DFT results

Calculations on LiNiO2 [C2/m] with r2SCAN (remark: the magnetic order is undecided) yield a largest atomic moment of 0.82 μB, a magnetisation of 0.00 T and a lead of parallel spins over the best other order of -1 meV per magnetic atom.
Calculations on MoC [F-43m] with r2SCAN yield a bulk modulus of 235 GPa.
Calculations on PaPd₂Sn [Fm3̄m, no. 225] with r2SCAN yield a largest atomic moment of 0.60 μB, a magnetisation of 0.11 T, a size of the spin polarisation at Fermi level of 12 % and a lead of parallel spins over the best other order of 16 meV per magnetic atom.
Calculations on NbAs2 [C2/m] with r2SCAN yield a shear modulus of 97 GPa and a Young's modulus of 235 GPa.
When the (100) surface of HfC (Fm-3m) is measured, the work function is 3.26 eV (single crystal, (100) face, emitter tip, from Fowler-Nordheim slope and energy distribution, field emission). With r2SCAN, we obtain for rock-salt hafnium monocarbide(100) a work function of 4.16 eV.
Calculations on YFe [R-3m] with r2SCAN yield a shear modulus of 19 GPa and a Young's modulus of 47 GPa.
With r2SCAN, we obtain for LiPdH₃(210) [Pm3̄m, no. 221] a work function of 4.12 eV.
With PBEsol+DMFT at 600 K with a fixed double counting, paramagnetic, we obtain for NdVGe₃ [P6₃/mmc, no. 194] (remark: 4f levels left out; 4f moments left out) a paramagnet's gap by DMFT of 0.0 eV, a mass enhancement by DMFT of 1.42, an electronic heat capacity coefficient γ by DMFT, per formula unit of 9.0 mJ/(mol K²), an instantaneous local moment by DMFT of 1.993 μB and a lasting local moment by DMFT of 0.57 μB.